First-principles data

Within r2SCAN, Mn2InC (R-3m, rhombohedral) is found to have a mean atomic volume of 12.9 Å³/atom.
Within r2SCAN, In2SnO5 (Cc) (no spin) is found to have an E_f of -1.81 eV atom⁻¹.